Relaxed structures from a DFT study of La on Hf's site next to interstitial Li in HfO2 (P21/c)

They can include metastable forms and reference structures, such as a clean host or a free molecule. Learned potentials proposed many of the starting structures, and made any amorphous part.

A periodic cell (Hf47LaLiO96, charge +2, net moment 2 μB), relaxed in r2SCAN:
145
Lattice="-4.2421 10.3633 -5.2226 4.2421 10.3633 5.2226 11.0983 -5.1817 -5.2226" pbc="T T T"
Hf 7.688 7.556 -8.912
O 6.16 6.444 -7.937
O 6.647 3.932 -7.717
O 6.68 9.099 -7.713
O 8.476 1.723 -7.013
O 3.343 6.94 -6.997
O 8.494 6.932 -7.034
Hf 5.09 2.812 -6.732
Hf -0.024 7.973 -6.748
Hf 5.071 7.993 -6.742
Hf 7.304 0.21 -6.296
Hf 2.195 5.403 -6.301
Hf 7.284 5.399 -6.313
Hf 2.201 10.564 -6.316
Hf 7.19 10.587 -6.239
O 3.934 4.36 -6.055
O 9.047 9.548 -6.094
O 9.028 -0.87 -6.036
O 8.951 4.304 -6.046
O -1.213 9.497 -6.038
O 3.928 9.512 -6.023
O 10.86 1.264 -5.407
O 10.837 -3.848 -5.313
O 5.736 1.337 -5.324
O 0.613 6.512 -5.335
O 5.714 6.538 -5.324
O 10.845 6.559 -5.325
O 0.624 11.67 -5.335
O 5.689 11.718 -5.276
O 10.877 11.688 -5.279
O 6.224 3.853 -5.119
O 1.108 9.003 -5.121
O 6.219 9.041 -5.101
O 8.053 0.857 -4.4
O 2.909 6.022 -4.361
O 8.009 6.056 -4.409
O 2.909 11.161 -4.377
O -2.155 11.284 -4.407
O 7.994 11.177 -4.344
Hf 9.777 -0.2 -4.126
Hf 4.664 4.981 -4.14
Hf 9.71 4.996 -4.14
Hf -0.442 10.139 -4.145
Hf 4.643 10.138 -4.098
Hf 9.753 10.157 -4.112
Hf 9.742 15.336 -4.104
La 12.113 2.501 -3.761
Hf 6.878 2.379 -3.713
Hf 1.742 7.55 -3.686
Hf 6.857 7.575 -3.694
Hf 11.972 7.568 -3.69
Hf 1.804 12.69 -3.69
Hf 6.861 12.748 -3.677
Hf 11.993 12.727 -3.659
O 3.526 3.415 -3.469
O 8.606 8.62 -3.453
O -1.632 13.896 -3.468
O 8.603 -1.727 -3.424
O 8.604 3.434 -3.441
O -1.632 8.64 -3.425
O 3.477 8.605 -3.389
O 3.51 13.785 -3.446
O 8.606 13.789 -3.44
O 5.306 1.242 -2.736
O 0.206 6.416 -2.735
O 5.294 6.448 -2.709
O 10.396 6.482 -2.729
O 0.167 11.622 -2.72
O 5.292 11.611 -2.699
O 10.399 11.615 -2.703
O 5.287 16.803 -2.719
O 10.358 1.212 -2.623
O 5.776 -1.257 -2.502
O 0.693 3.904 -2.502
O 5.817 3.941 -2.534
O 10.823 4.028 -2.467
O 0.69 9.109 -2.534
O 5.789 9.108 -2.494
O 10.917 9.117 -2.511
O 0.702 14.236 -2.535
O 5.797 14.302 -2.497
Li -1.596 15.861 -2.263
O 2.516 1.747 -1.798
O 7.574 1.758 -1.769
O 7.61 6.942 -1.793
O 12.707 6.917 -1.788
O 2.506 12.092 -1.776
O 7.587 12.133 -1.759
O 2.47 17.275 -1.797
O 2.457 6.921 -1.655
O 12.799 1.707 -1.617
Hf 4.281 2.764 -1.571
Hf -0.92 2.8 -1.519
Hf 9.322 2.808 -1.521
Hf -0.91 7.994 -1.539
Hf 4.215 7.986 -1.51
Hf 9.35 7.994 -1.532
Hf -0.874 13.141 -1.494
Hf 4.241 13.181 -1.538
Hf 1.328 5.304 -1.11
Hf 6.492 5.401 -1.136
Hf 11.52 5.422 -1.065
Hf 1.291 10.581 -1.112
Hf 6.467 10.574 -1.1
Hf 1.354 15.733 -1.065
Hf 1.352 0.278 -1.047
O 3.141 4.314 -0.875
O 13.272 4.338 -0.814
O 8.194 4.363 -0.838
O 3.002 9.482 -0.781
O 8.188 9.527 -0.843
O 3.066 14.686 -0.829
O 4.871 6.498 -0.105
O 9.964 6.529 -0.102
O 4.885 11.723 -0.121
O 5.477 3.764 0.042
O 0.115 9.166 -0.029
O 0.243 3.818 0.099
O 10.474 3.847 0.125
O 5.359 9.032 0.106
O 10.475 9.029 0.109
O 0.237 14.22 0.102
O 5.369 14.209 0.111
O 0.257 19.415 0.168
O 7.137 6.001 0.827
O 12.268 6.041 0.845
O 7.155 11.188 0.83
O 2.075 16.396 0.823
O 2.016 11.154 0.851
Hf 4.032 4.885 0.96
O 2.089 5.63 1.016
Hf 3.837 10.292 0.999
Hf 8.905 4.97 1.091
Hf 8.898 10.141 1.081
Hf 3.799 15.325 1.086
Hf 6.003 7.541 1.526
Hf 11.108 7.569 1.534
Hf 6.041 12.751 1.518
O 7.717 8.605 1.774
O 2.633 13.782 1.78
O 3.091 8.617 1.895
O 4.382 6.332 2.543
O 4.453 11.601 2.516
O 5.007 9.041 2.81
Hf 3.405 8.018 3.885

A periodic cell (Hf47LaLiO96, charge +1, net moment 1 μB), relaxed in r2SCAN:
145
Lattice="-4.2421 10.3633 -5.2226 4.2421 10.3633 5.2226 11.0983 -5.1817 -5.2226" pbc="T T T"
Hf 7.753 7.493 -8.945
O 6.169 6.476 -7.944
O 6.65 3.939 -7.697
O 6.699 9.21 -7.709
O 8.491 1.73 -7.022
O 8.479 6.927 -7.024
O 3.342 6.952 -6.977
Hf 5.098 2.811 -6.738
Hf -0.014 7.989 -6.742
Hf 5.058 7.972 -6.746
Hf 7.298 0.233 -6.308
Hf 2.196 5.392 -6.301
Hf 7.297 5.396 -6.309
Hf 2.204 10.583 -6.318
O 3.935 4.343 -6.054
O 9.06 9.555 -6.057
O 9.037 -0.856 -6.047
O 9.005 4.318 -6.041
O -1.188 9.505 -6.049
O 3.951 9.542 -6.042
Hf 7.219 10.438 -6.012
O 10.875 1.338 -5.394
O 10.854 -3.838 -5.328
O 5.742 1.345 -5.319
O 0.639 6.515 -5.338
O 5.724 6.508 -5.334
O 10.84 6.507 -5.346
O 0.629 11.697 -5.34
O 5.721 11.704 -5.289
O 10.982 11.549 -5.193
O 6.231 3.847 -5.103
O 1.13 9.023 -5.127
O 6.167 8.972 -5.052
O 8.053 0.876 -4.407
O 2.918 6.009 -4.382
O 8.034 6.043 -4.403
O -2.151 11.242 -4.421
O 2.896 11.182 -4.374
O 8.127 11.294 -4.398
Hf 9.726 -0.26 -4.18
Hf -0.433 10.15 -4.158
Hf 4.65 4.955 -4.135
Hf 9.758 4.996 -4.147
Hf 4.593 10.14 -4.082
Hf 9.848 10.13 -4.093
Hf 9.745 15.361 -4.122
Hf 11.924 2.444 -3.883
Hf 6.872 2.395 -3.688
Hf 1.752 7.547 -3.709
Hf 6.864 7.524 -3.664
Hf 12.009 7.539 -3.705
Hf 1.773 12.738 -3.696
Hf 12.011 12.736 -3.691
Hf 6.858 12.777 -3.662
O 3.498 3.412 -3.453
O 8.606 -1.741 -3.419
O 8.593 3.48 -3.413
O -1.612 8.645 -3.437
O 3.494 8.586 -3.444
O 8.579 8.647 -3.444
O 3.512 13.792 -3.445
O 8.605 13.81 -3.44
O -1.652 13.878 -3.418
Li 12.589 -0.249 -3.05
O 10.229 1.381 -2.873
O 5.315 1.253 -2.724
O 0.207 6.429 -2.734
O 5.3 6.424 -2.718
O 10.395 6.464 -2.733
O 0.18 11.621 -2.727
O 5.297 11.612 -2.708
O 10.411 11.625 -2.684
O 5.301 16.795 -2.713
O 5.804 -1.241 -2.499
O 0.696 3.914 -2.496
O 5.795 3.923 -2.506
O 10.926 3.949 -2.534
O 0.701 9.114 -2.53
O 5.789 9.106 -2.494
O 10.916 9.122 -2.504
O 0.699 14.232 -2.511
O 5.805 14.288 -2.501
O 12.238 1.477 -2.035
O 2.487 1.709 -1.802
O 7.611 1.76 -1.767
O 2.487 6.926 -1.776
O 7.61 6.923 -1.786
O 12.692 6.967 -1.782
O 2.498 12.115 -1.795
O 7.598 12.109 -1.785
O 2.505 17.291 -1.782
Hf 4.217 2.774 -1.551
Hf -0.9 8.009 -1.568
Hf -0.887 2.792 -1.536
Hf 9.337 2.851 -1.509
Hf 4.222 7.986 -1.522
Hf 9.334 8.005 -1.53
Hf -0.866 13.152 -1.521
Hf 4.241 13.154 -1.52
Hf 1.299 0.173 -1.104
Hf 1.349 5.382 -1.119
Hf 6.447 5.397 -1.101
Hf 11.517 5.447 -1.076
Hf 1.339 10.591 -1.116
Hf 6.438 10.57 -1.084
Hf 1.39 15.732 -1.083
O 3.083 9.551 -0.887
O 3.082 4.313 -0.848
O 8.182 4.357 -0.829
O 13.233 4.51 -0.776
O 8.177 9.521 -0.828
O 3.091 14.676 -0.824
O 4.872 6.507 -0.13
O 9.943 6.551 -0.1
O 4.865 11.688 -0.103
O 0.2 9.073 0.029
O 0.264 3.849 0.133
O 5.404 3.825 0.086
O 10.473 3.859 0.107
O 5.362 9.009 0.085
O 10.485 9.044 0.105
O 0.259 14.161 0.103
O 5.385 14.194 0.105
O 0.28 19.438 0.199
O 2.08 6.01 0.816
O 7.165 6.023 0.817
O 2.056 11.216 0.801
O 7.168 11.198 0.821
O 2.155 16.43 0.814
O 12.237 6.071 0.876
Hf 3.904 4.942 1.022
Hf 8.891 4.981 1.093
Hf 3.794 10.132 1.07
Hf 8.901 10.151 1.086
Hf 3.817 15.322 1.091
Hf 6.014 7.567 1.53
Hf 11.078 7.574 1.532
Hf 5.999 12.715 1.525
O 2.534 8.622 1.6
O 7.764 8.606 1.778
O 2.629 13.809 1.787
O 4.542 6.31 2.452
O 4.399 11.62 2.504
O 4.962 9.137 2.646
La 3.175 7.842 3.754

A periodic cell (Hf47LaLiO96), relaxed in r2SCAN:
145
Lattice="-4.2421 10.3633 -5.2226 4.2421 10.3633 5.2226 11.0983 -5.1817 -5.2226" pbc="T T T"
Hf 7.746 7.505 -8.95
O 6.169 6.469 -7.944
O 6.652 3.935 -7.69
O 6.734 9.156 -7.728
O 8.488 1.734 -7.011
O 8.492 6.894 -7.049
O 3.349 6.959 -6.969
Hf 5.099 2.809 -6.742
Hf -0.012 7.988 -6.737
Hf 5.079 7.985 -6.747
Hf 7.295 0.225 -6.314
Hf 2.199 5.397 -6.303
Hf 7.304 5.397 -6.311
Hf 2.199 10.583 -6.312
Hf 7.154 10.571 -6.171
O 3.934 4.346 -6.058
O 9.003 9.5 -6.051
O 3.955 9.552 -6.051
O 9.037 -0.835 -6.046
O 9.013 4.313 -6.037
O -1.18 9.507 -6.047
O 10.856 -3.828 -5.326
O 5.721 1.344 -5.328
O 10.866 1.337 -5.337
O 0.638 6.516 -5.328
O 5.731 6.517 -5.341
O 10.837 6.504 -5.34
O 0.628 11.697 -5.337
O 5.685 11.732 -5.27
O 10.989 11.545 -5.194
O 6.227 3.848 -5.105
O 1.129 9.022 -5.115
O 6.192 9.012 -5.085
O 8.012 0.861 -4.409
O 2.917 6.009 -4.381
O 8.044 6.052 -4.415
O 2.903 11.178 -4.372
O -2.138 11.254 -4.431
O 8.079 11.292 -4.441
Hf 9.732 -0.207 -4.139
Hf 4.651 4.958 -4.137
Hf 9.764 4.977 -4.146
Hf -0.439 10.147 -4.146
Hf 4.617 10.137 -4.093
Hf 9.792 10.136 -4.136
Hf 9.75 15.361 -4.118
Hf 11.924 2.384 -3.772
Hf 6.863 2.387 -3.699
Hf 1.753 7.546 -3.698
Hf 6.868 7.547 -3.695
Hf 11.997 7.546 -3.701
Hf 1.773 12.726 -3.689
Hf 12.015 12.731 -3.68
Hf 6.861 12.77 -3.669
O 3.499 3.412 -3.46
O 3.498 8.585 -3.454
O 8.611 -1.731 -3.414
O 8.58 3.474 -3.427
O -1.605 8.644 -3.417
O 8.578 8.646 -3.431
O 3.508 13.795 -3.441
O 8.606 13.811 -3.44
O -1.625 13.857 -3.435
Li 12.697 -0.26 -2.994
O 5.298 1.251 -2.729
O 10.231 1.265 -2.73
O 0.202 6.427 -2.709
O 5.306 6.433 -2.735
O 10.398 6.444 -2.729
O 0.189 11.606 -2.721
O 5.297 11.61 -2.702
O 10.401 11.626 -2.696
O 5.306 16.796 -2.71
O 5.805 -1.24 -2.493
O 0.696 3.914 -2.495
O 5.788 3.93 -2.512
O 10.923 3.916 -2.514
O 0.704 9.102 -2.511
O 5.794 9.107 -2.507
O 10.901 9.121 -2.515
O 0.701 14.227 -2.507
O 5.802 14.29 -2.498
O 12.543 1.446 -2.017
O 2.494 1.717 -1.807
O 7.566 1.777 -1.765
O 2.493 6.922 -1.777
O 7.61 6.926 -1.801
O 12.681 6.976 -1.773
O 2.499 12.11 -1.79
O 7.6 12.104 -1.791
O 2.509 17.293 -1.781
Hf 4.227 2.777 -1.554
Hf -0.9 2.81 -1.524
Hf 9.322 2.815 -1.539
Hf -0.887 8.002 -1.537
Hf 4.225 7.984 -1.531
Hf 9.336 8.004 -1.533
Hf -0.886 13.16 -1.514
Hf 4.24 13.154 -1.521
Hf 1.314 0.194 -1.101
Hf 1.347 5.379 -1.1
Hf 6.463 5.399 -1.117
Hf 11.517 5.437 -1.066
Hf 1.332 10.582 -1.099
Hf 6.436 10.57 -1.087
Hf 1.389 15.727 -1.083
O 3.089 4.312 -0.86
O 3.091 9.556 -0.893
O 8.187 4.355 -0.834
O 13.239 4.521 -0.767
O 8.171 9.514 -0.826
O 3.09 14.674 -0.816
O 4.883 6.502 -0.147
O 9.948 6.55 -0.097
O 4.868 11.691 -0.103
O 5.414 3.82 0.081
O 0.256 3.857 0.127
O 10.476 3.858 0.108
O 0.211 9.048 0.066
O 5.365 9.003 0.07
O 10.481 9.042 0.104
O 0.247 14.164 0.098
O 5.384 14.196 0.107
O 0.315 19.466 0.227
O 2.088 5.984 0.802
O 7.179 6.027 0.804
O 2.059 11.229 0.804
O 7.163 11.195 0.82
O 2.163 16.436 0.816
O 12.238 6.072 0.885
Hf 3.922 4.939 1.011
Hf 8.899 4.973 1.086
Hf 3.79 10.131 1.065
Hf 8.901 10.152 1.083
Hf 3.817 15.322 1.099
Hf 6.032 7.567 1.514
Hf 11.09 7.581 1.539
Hf 5.994 12.717 1.525
O 2.533 8.634 1.595
O 7.779 8.599 1.776
O 2.62 13.817 1.791
O 4.577 6.305 2.429
O 4.394 11.629 2.506
O 5.016 9.168 2.621
La 3.268 7.891 3.745
